* HfTiRhCu3 (P4mm, no. 99): SevenNet-l3i5 (machine-learned potential) lowest optical phonon frequency at Γ (imaginary shown as negative) 86.71 1/cm
* ordered Sn0.25Ge0.75Se0.5Te0.5 (R3m, no. 160), -0.75% [1-100] uniaxial strain: rev-vdW-DF2 effective mass of electrons 0.34 m₀
* Y2Sb (P4/nmm, no. 129): GGA-PBEsol lowest optical phonon frequency at Γ (imaginary shown as negative) 76.99 1/cm
* La3SnN2 (I4/mmm, no. 139), at 1 gigapascals: BEEF-vdW volume 25 Å³/atom
* Hf11Ru (Immm, no. 71), -2.4% biaxial strain parallel to (010): GGA-PBEsol N(E) within ~0.4 eV of EF 1.056 states/eV per atom, strain energy 7.294 meV/atom, mean in-plane normal stress in the tension-positive convention -2.264 GPa
* NbCdI4 (C2/m, no. 12), lattice fixed to that of VCdI4: TASK (remark: doubtful: a missing or small moment may come from starting with too little spin, or none) N(E) within ~0.2 eV of EF 1.023 states/eV per atom
* Ca4Ni4Al (C2/m, no. 12), +0.75% biaxial strain parallel to (010): GGA-PBEsol N(E) within ~0.2 eV of EF 0.523 states/eV per atom, strain energy 0.729 meV/atom, mean in-plane normal stress in the tension-positive convention 0.759 GPa
* CaZrSe3 (calcium zirconium selenide) (Pnma, no. 62): LDA calculated energy gap 0.3 eV